First-principles data

With RPBE//r²SCAN+rVV10, we obtain for the reaction SnH2* → Sn* + H2(g) (elimination from an adsorbed fragment; the group's H leaves with one of its own H atoms) bridging neighbouring atoms of two dimers in one row (Si and Si) on otherwise clean Si(001)-(2×1) surface (2.36 nm² surface cell) (remark: not checked against measurements; a state with two lone dangling bonds may have a lower, spin-polarized form) an Ea of 1.41 eV and an activation energy of the reverse reaction starting from the adsorbed products of 1.56 eV.